Calculated properties

formula & symmetry & method & average volume per atom [Å3/atom] \\
\hline
monoclinic Na1 Rb1 Se3 Th1 & P2$_1$/m & r2SCAN+rVV10 & 30.5 \\
tetragonal Mn2 Ni9 Zn1 & P4/mmm & r²SCAN & 11.1 \\